## GaAgZnTe$_3$ (Cm)
rSCAN results
average electron effective mass: 0.08 m_e